First-principles data

| Crystal | System | Functional | Remark | Result |
|---|---|---|---|---|
| thermal atomic layer deposition of Al3Ta on the aluminum-terminated (110) surface of Al3Ta from Ta(N(CH3)2)5, Al(CH3)2Cl and H2 pulsed in that order | doses: 10 Pa for 2 s then 100 Pa for 10 s then 100 Pa for 10 s, with 5 s purges | a mean-field microkinetic model on rev-vdW-DF2 (worse than guessing on published processes) | this model missed its lab check; the model has no sink for the precursor's carbon, so any that stays limits growth; saturation is unsure, as dense layers rebuild the surface; no growth of Al3Ta, with solid AlN favoured; that may be false, as this functional puts deposition too far uphill | net Al growth per cycle (100 °C) 0.00 atoms/nm²; net Ta growth per cycle (100 °C) 0.00 atoms/nm² |
| thermal ALD of RhAl on Al/Rh-terminated RhAl(110) from RhCp(CO)2, then Al(CH3CH(CH2)CH3)3 | doses: 10 Pa for 2 s then 100 Pa for 10 s, with 5 s purges | a mean-field microkinetic model on optB88-vdW//rev-vdW-DF2 (worse than guessing on published processes) | this model missed its lab check; the model has no sink for the precursor's carbon, so any that stays limits growth; no growth of RhAl, with solid C favoured; that may be false, as this functional puts deposition too far uphill | net Al growth per cycle (100 °C) 0.00 atoms/nm²; net Rh growth per cycle (100 °C) 0.00 atoms/nm² |
| thermal ALD of RuAl on Al-terminated RuAl(100) from Ru(EtCp)2, then Al(CH3)3, then H2 | doses: 10 Pa for 2 s then 100 Pa for 10 s then 100 Pa for 10 s, with 5 s purges | a mean-field microkinetic model on optB88-vdW//rev-vdW-DF2 (worse than guessing on published processes) | this model missed its lab check; depends on steps whose barriers are unknown; the model has no sink for the precursor's carbon, so any that stays limits growth; no growth of RuAl, with solid C favoured; that may be false, as this functional puts deposition too far uphill; not yet steady | net Al growth per cycle (200 °C) 0.0087 atoms/nm²; net Ru growth per cycle (200 °C) 0.00 atoms/nm²; net Al growth per cycle (300 °C) 0.030 atoms/nm²; net Ru growth per cycle (300 °C) 0.00 atoms/nm² |
| thermal atomic layer deposition of TiAl on the Al-terminated (110) surface of γ-TiAl with a TiCl4/Al(CH3)2Cl/H2 pulse sequence | doses: 10 Pa for 2 s then 100 Pa for 10 s then 100 Pa for 10 s, with 5 s purges | a mean-field microkinetic model on r2SCAN+rVV10//rev-vdW-DF2 (worse than guessing on published processes) | this model missed its lab check; saturation is unsure, as dense layers rebuild the surface; the slab's lower magnetic state isn't used; the cycles deposit an excess of the co-reactant's metal, with solid C favoured; the co-reactant alone keeps depositing its own metal | net Al growth per cycle (400 °C) 17 atoms/nm²; net Ti growth per cycle (400 °C) 0.00 atoms/nm² |
| thermal atomic layer deposition of NiAl from Ni(CO)4 followed by Al(C2H5)3 on the mixed Al/Ni-terminated NiAl(110) surface | doses: 10 Pa for 2 s then 100 Pa for 10 s, with 5 s purges | a mean-field microkinetic model on optB88-vdW//rev-vdW-DF2 (worse than guessing on published processes) | this model missed its lab check; growth from the precursor alone may be false; the model has no sink for the precursor's carbon, so any that stays limits growth; no growth of NiAl, with solid C favoured; that may be false, as this functional puts deposition too far uphill; not yet steady | net Al growth per cycle (100 °C) 0.00 atoms/nm²; net Ni growth per cycle (100 °C) 0.0094 atoms/nm² |
| thermal ALD of IrAl on Al/Ir-terminated IrAl(110) from Ir(EtCp)(cod), then AlI3, then H2 | doses: 10 Pa for 2 s then 100 Pa for 10 s then 100 Pa for 10 s, with 5 s purges, cod: 1,5-cyclooctadiene | a mean-field microkinetic model on r2SCAN+rVV10//rev-vdW-DF2 (worse than guessing on published processes) | this model missed its lab check; the model has no sink for the precursor's carbon, so any that stays limits growth; no growth of IrAl, with solid C favoured; that may be false, as this functional puts deposition too far uphill; not yet steady | net Al growth per cycle (300 °C) 0.038 atoms/nm²; net Ir growth per cycle (300 °C) 0.038 atoms/nm²; net Al growth per cycle (400 °C) 0.035 atoms/nm²; net Ir growth per cycle (400 °C) 0.035 atoms/nm² |
| thermal ALD of CuAl2 on Al-terminated θ-CuAl2(001) from [Cu(iPr-amd)]2, then Al(C2H5)3 | doses: 10 Pa for 2 s then 100 Pa for 10 s, with 5 s purges, iPr-amd: N,N'-diisopropylacetamidinate | a mean-field microkinetic model on rev-vdW-DF2 (worse than guessing on published processes) | this model missed its lab check; the precursor already loosens a ligand as it lands; the model has no sink for the precursor's carbon, so any that stays limits growth; saturation is unsure, as dense layers rebuild the surface; no growth of CuAl2, with solid AlN favoured; that may be false, as this functional puts deposition too far uphill | net Al growth per cycle (100 °C) 0.00 atoms/nm²; net Cu growth per cycle (100 °C) 0.00 atoms/nm² |
| thermal ALD of Al3Sc on Al/Sc-terminated Al3Sc(111) from ScCp2Cl, then AlI3, then H2 | doses: 10 Pa for 2 s then 100 Pa for 10 s then 100 Pa for 10 s, with 5 s purges | a mean-field microkinetic model on r2SCAN+rVV10//rev-vdW-DF2 (worse than guessing on published processes) | this model missed its lab check; the model has no sink for the precursor's carbon, so any that stays limits growth; no growth of Al3Sc, with solid ScI3 favoured; that may be false, as this functional puts deposition too far uphill | net Al growth per cycle (100 °C) 0.00 atoms/nm²; net Sc growth per cycle (100 °C) 0.00 atoms/nm²; net Al growth per cycle (200 °C) 0.00 atoms/nm²; net Sc growth per cycle (200 °C) 0.00 atoms/nm² |
| thermal ALD of Al3Ti on Al-terminated Al3Ti(110) from Ti(N(CH3)2)4, then AlI3, then H2 | doses: 10 Pa for 2 s then 100 Pa for 10 s then 100 Pa for 10 s, with 5 s purges | a mean-field microkinetic model on optB88-vdW//rev-vdW-DF2 (worse than guessing on published processes) | this model missed its lab check; the model has no sink for the precursor's carbon, so any that stays limits growth; saturation is unsure, as dense layers rebuild the surface; etching, with solid C favoured; that may be false, as this functional puts deposition too far uphill; the amount may depend on the film's assumed reach | net Al growth per cycle (400 °C) -11 atoms/nm²; net Ti growth per cycle (400 °C) -3.8 atoms/nm² |
| thermal-mode ALD of CoAl, step 1 CoCl2, step 2 AlI3, step 3 H2, on the CoAl(110) growth surface with both Al and Co in the terminating layer | doses: 10 Pa for 2 s then 100 Pa for 10 s then 100 Pa for 10 s, with 5 s purges | a mean-field microkinetic model on r2SCAN+rVV10//rev-vdW-DF2 (worse than guessing on published processes) | this model missed its lab check; growth from the precursor alone may be false; saturation is unsure, as dense layers rebuild the surface; the slab's lower magnetic state isn't used; no growth of CoAl; that may be false, as this functional puts deposition too far uphill | net Al growth per cycle (100 °C) 0.00 atoms/nm²; net Co growth per cycle (100 °C) 0.030 atoms/nm² |